1. ZnO, pair made of a substitutional N impurity at the O site and a substitutional Li impurity at the Zn site, charge -1, spin 1/2, about C3v symmetry, nucleus: Zn with 1 N at 1.93 Å and 3 O at 1.98 to 2.02 Å, 1.93 Å from the atom with the most spin, mean of 3 alike: hybrid DFT (HSE06) (remark: the isotropic part lacks core polarization) ⁶⁷Zn isotropic hyperfine interaction A_iso -25.7 MHz, b(⁶⁷Zn) (hyperfine convention A∥ = a + 2b) -2.30 MHz